DFT results

6-coordinate surface site on α-AlF₃(011̄2), reaction Al(C2H5)* + 2 F* → Al vacancy + AlF2(C2H5)(g) at a top Al atom (originally bonded to 6 F), 1.92 nm² cell | RPBE//r²SCAN+rVV10 (remark: not checked against measurements) | etch product desorption energy: 2.84 eV